Al$_2$NiSc (0 0 1) (Cmcm), 6.6 Å film by DFT-PBEsol => workfunction 4.00 eV
SnAu$_2$In$_2$ (10$\bar{1}$1) (P$\bar{3}$m1), 10.1 Å film by rev-vdW-DF2 => density of electronic states g(E) within roughly 0.2 eV on either side of the Fermi level 0.445 states/eV per atom